crystal, symmetry, case, functional, remark, result
Ti6Ga2C, P-62m, "Nb_Ti (14-fold site), 1/18 substitution", r²SCAN, -, unit cell dimension a 6.940 Å; c lattice constant 3.196 Å; avg. dopant–NN distance (2 neighbors) 2.318 Å; atomic volume change ΔΩ/Ω0 0.474 %
ZrTiTa2N4, Pmm2, "-1% biaxial strain in the (001) plane, indexed on the ordered cell", TPSS, -, density of states within about 0.4 eV of the Fermi energy 0.356 states/eV per atom
Co3Si, -, "thin film exposing the (100) face, approximately 8 Å thick", GGA-PBEsol, -, work function 5.02 eV
BaZnTiSe4, P4/nbm, "(101) surface, 9.6 Å film", mBEEF, -, E_vac − E_VBM 5.60 eV
AgCuF6, R-3, -, r²SCAN, -, direction-averaged hole mass mh (harmonic mean) 1.362 m_0; G_VRH 29.33 GPa; Hill-averaged Young's modulus 67.35 GPa; c11 60.66 GPa; c12 -5.74 GPa; c13 32.02 GPa
Au2Sn, I4/mmm, "(101)-oriented surface, 13.6 Å slab", r2SCAN+SOC, -, work function 4.41 eV
ScIBr, P2_1/m, -, vdW-DF-C09, -, V/N 28.5 A^3/atom
ScSbSeTe2, C2/m, "2D sheet, thickness 1 layer", HISS+SOC, -, E_vac − E_VBM 5.74 eV
BaMgAl2Si, Imm2, -, r2SCAN+D3(BJ), -, density of states within about 0.2 eV of the Fermi energy 0.252 states/eV per atom
Ba3ScZr2O9, P-3m1, "Ca_Ba (site 2 of 2), 1/6 substitution", r²SCAN, -, unit cell dimension a 5.908 Å; c lattice constant 7.230 Å; atomic volume change ΔΩ/Ω0 -1.591 %
Cu4Mg2SiGeSe4S4, Amm2, -, HSE06, -, enthalpy of mixing ΔH_mix from the Amm2 end members Cu4Mg2SiGeS8 and Cu4Mg2SiGeSe8 7.399 meV/atom
Y4Al3GaO12, P-1, -, SCAN, doubtful: it includes the strain energy of another functional's geometry, enthalpy of mixing ΔH_mix from the Pnma end members YGaO3 and YAlO3 5.294 meV/atom
LaRhNP, P4/nmm, "(100)-oriented surface, 5.8 Å slab", HSE06, doubtful, work function 2.94 eV
Zr2TiIr2In3, Amm2, -, HSE06, doubtful: it includes the strain energy of another functional's geometry, ΔHf -0.71 eV per atom
Fr4Mg2SeS3, Cm, -, LC-ωPBE, -, calculated band-gap energy 7.77 eV
Ba5Ca, P-62m, "(10-10)-oriented surface, 19.1 Å slab", r²SCAN, "doubtful: the cells may differ in a second way, such as a distortion that only some of them made, so their differences needn't come from the stated change", work function 2.29 eV
Zr2TaSe6, -, sheet, r²SCAN, -, unit cell dimension a 6.406 Å; thickness between the outermost atoms 3.186 Å
brownmillerite Sr2In2O5, Ima2, "P substituting for O (site 1 of 3), 1 in 20", PBEsol+SOC, -, net μ_spin per cell 0.999 Bohr magnetons; highest spin moment of any atom 0.333 Bohr magnetons; maximum on-site orbital magnetic moment (absolute value) 0.000 Bohr magnetons
Cu5S4, I-42m, "V_Cu[0] (site 1 of 3), 36-atom supercell, Cu-rich conditions", optPBE-vdW, doubtful: it includes the strain energy of another functional's geometry, ΔEf -0.29 eV
Ag3Al5, Cm, "(010)-oriented surface, 5.8 Å slab", GGA-PBEsol, -, density of states within about 0.2 eV of the Fermi energy 0.366 states/eV per atom
LaCuAlSi2, I-4m2, "neutral La-on-Al antisite, 25-atom cell", r²SCAN, -, average nearest-neighbor outward relaxation at the defect site 0.255 Å; maximum displacement of a host atom from its unrelaxed position 0.263 Å
Zr2MoSi2, P4/mbm, -, HSE06, -, frequency of the highest optical mode at Γ in the computed cell 453.3 1/cm
WPd4, -, "thin film exposing the (001) face, approximately 8 Å thick", GGA-PBEsol, -, density of states within about 0.2 eV of the Fermi energy 0.863 states/eV per atom
LaZnAl, P4/nmm, -, r2SCAN+SOC, -, density of states within about 0.4 eV of the Fermi energy 0.716 states/eV per atom
Pb4Se3Te, P4/mmm, -, HSE06, -, V/N 30.7 A^3/atom
Mg2CdZn2Se5, Imm2, "(100)-oriented surface, 4.1 Å slab", HISS, -, calculated band-gap energy 3.86 eV
CaScHf2N4, Imma, "(110)-oriented surface, 4.6 Å slab", HSE06, -, calculated band-gap energy 0.00 eV
CaZn2Sb2, P-3m1, -, GGA-PBEsol, -, density of states within about 0.2 eV of the Fermi energy 0.050 states/eV per atom
WAs2, C2/m, "(010)-oriented surface, 9.9 Å slab", TASK, -, calculated band-gap energy 0.00 eV
YMn2Al5, I4/mmm, -, HSE06, -, density of states within about 0.4 eV of the Fermi energy 0.308 states/eV per atom; electron spin polarization in an energy window around EF -30.72 %; highest spin moment of any atom 3.747 Bohr magnetons
KSrRhH6, F-43m, "(110)-oriented surface, 5.4 Å slab", HSE06, -, electron affinity (EA) 1.11 eV
Be2HgZn3S6, C2, "(100)-oriented surface, 16.7 Å slab", sX-LDA, -, electron affinity (EA) 3.79 eV